Computed values

According to r2SCAN+rVV10, the (20-1) surface plane of BiLa₃O₂ (C2/m) has a work function of 2.39 eV.

According to r²SCAN, the (10-12) surface plane of GaYTeO₆ (P-31c) has a surface energy of 1.23 J/m2.

According to r²SCAN, a cobalt interstitial (Coᵢ) in monoclinic LuAM has a binding energy of one added Co atom of -3.64 eV, a volume that one added Co atom takes up of 7.1 Å³ and a change of the cell's net moment with one Co atom added of 1 μB.

At the r²SCAN level, Pt₃Co₂ (R-3m) shows a formation energy of -0.09 eV/atom.

At the the study of adsorption in HSE06+D4 (starting from r2SCAN+rVV10's structures) level, the (001) surface plane of TaCuRb₂Se₄ (Fddd) shows an adsorption energy of H by HSE06+D4 of 1.47 eV.

At the r²SCAN level, dititanium trisulfide (C2/m) shows a density of 3.65 g/cm³, an energy above competing phases of 22 meV/atom, a cohesive energy of 5.27 eV/atom and a states at Fermi level of 0.51 per eV per atom. As measured, Ti2S3 (cubic, Fd-3m) has a density of 3.584 g/cm³.

At the r²SCAN level, GaMn₃V₂ (P-3m1) shows a net magnetic moment of 0.73 μB/atom.

According to PBEsol, orthorhombic perovskite strontium metaplumbate has a density of 7.75 g/cm³ and an energy above competing phases of -9 meV/atom. When it is measured, the density is 7.828 g/cm³ (perovskite, from unit-cell volume).

At the r²SCAN level, NbTi₄C₄ (I4/m) shows a bulk modulus of 222 GPa.

At the r²SCAN level, HfCd8Zn7Si16P32 (I-4) shows a density of 3.82 g/cm³ and a cohesive energy of 3.57 eV/atom.

According to r²SCAN, the (131) surface plane of Sn₅Te₆ (C2/m) has a work function of 4.71 eV.

According to r²SCAN, the (001) surface plane of Pd₆Sr₂Ge (C2/m) has a surface energy of 0.97 J/m2.

At the RPBE level, the (11-22) surface plane of Zr₅Sb₄ (P6₃/mcm) (slab: large) shows an adsorption energy of H by RPBE of -0.91 eV.

At the BEEF-vdW level, Co₃Zr₇ (P6₃mc) shows a net magnetic moment of 0.00 μB/atom.

According to r²SCAN, Ga₂Rh₃Ca (P6/mmm) has a formation energy of -0.70 eV/atom.

According to HSE06, Sn₁₆MgCu₁₂Ca₃O₄₈ (Fmm2) (remark: the magnetic order is undecided) has a net magnetic moment of 0.15 μB/atom.

At the r²SCAN level, Ga₃Ni₂₀B₆ (Fm-3m) shows a bulk modulus of 238 GPa.

At the DD-RSH-CAM with spin-orbit coupling level, Al₈In₃LuP₁₂ (P1) shows a calculated band gap of 2.49 eV.

According to r²SCAN, ZnPt₆Ta (P4/mmm) has a formation energy of -0.65 eV/atom.

At the r2SCAN+rVV10 level, CsOs2O6 (Fd-3m) shows a bulk modulus of 146 GPa.

At the r²SCAN level, Pd₂Li₂H (P4/mmm) shows a volume of 11.5 Å³/atom.

At the r2SCAN+rVV10 level, Bi₂Sc₄O (I4/mmm) shows a formation energy of -1.39 eV/atom.

At the r²SCAN level, FeCuSr₂O₃S (P4/nmm) shows a density of 5.26 g/cm³, an energy above competing phases of -5 meV/atom and a cohesive energy of 5.07 eV/atom.

At the r²SCAN level, YZrSn (I4/mmm) shows a largest atomic moment of 0.67 μB, a magnetisation of 0.22 T, a size of the spin polarisation at Fermi level of 12 % and a lead of parallel spins over the best other order of 34 meV per magnetic atom.

At the vdW-DF3-opt2 level, AsTeS₂ (P1) shows a volume of 26.6 Å³/atom.

At the r²SCAN level, the (102) surface plane of CdHgMg₂Se₄ (I-42m) shows an ionization energy of 6.15 eV.

According to r2SCAN+rVV10, YInB₂O₆ (R-3) has a net magnetic moment of 0.00 μB/atom.

According to B3LYP, GaAg₈La₇O₁₆ (Cm) has a static dielectric constant of 13.1.

At the r2SCAN+rVV10 level, Cd₇Hg₂₄CuSe₃₂ (Cm) shows a density of 7.45 g/cm³, an energy above competing phases of 31 meV/atom, a cohesive energy of 2.16 eV/atom and a states at Fermi level of 0.19 per eV per atom.

At the band alignment in G0W0 (on r2SCAN's bands) level, the (01-1) surface plane of thallium cyanamide (P-1) shows an ionisation energy by G0W0 at the most stable face of 5.26 eV and an electron affinity by G0W0 at the most stable face of 2.70 eV.

At the HSEsol level, In₈Sc₇MnSe₁₆ (C2/m) shows a net magnetic moment of 0.15 μB/atom.

At the r²SCAN level, TaScC (P-3m1) shows a volume of 15.4 Å³/atom.